Crystal & Case & Functional & Remark & Surface stress along the cell's 7.22 Å edge (positive if tensile) [N/m] & Surface stress perpendicular to the cell's 7.22 Å edge (positive if tensile) [N/m] & Magnitude of the shear surface stress along the cell's 7.22 Å edge [N/m] \\
\hline
unsupported (111) nanosheet comprising 5 cationic layers of orthorhombic Pbcn-ZrO$_{2}$ & 2 oxygen per 48 Å² of each face exchanged for 2 fluorine apiece, indices for lattice parameters 5.0, 5.6 and 5.2 Å & r2SCAN+rVV10 & not checked against measurements; the Pbcn crystal isn't quite a minimum & 0.71 & 1.16 & 0.34 \\